DFT results

Task: estimate the rev-vdW-DF2 result for Mo(OH)Cl4 adsorbate on Mo3Si(110), Si-terminated.
Answer: Mo-O bond length within the adsorbate 2.19 Å and O-H bond length within the adsorbate 0.98 Å

Task: estimate the rev-vdW-DF2 result for Mo(OH)Cl4 adsorbed on Si-terminated Mo5Si3(110).
Answer: Mo-O bond length within the adsorbate 2.24 Å and O-H bond length within the adsorbate 0.98 Å

Task: estimate the rev-vdW-DF2 result for adsorbed MoOBr3 on silicon-terminated MoSi2(10-11) (hexagonal polymorph) (remark: the surface itself rearranges; some starts fell apart, so it may be short-lived).
Answer: Mo-O bond length within the adsorbate 2.02 Å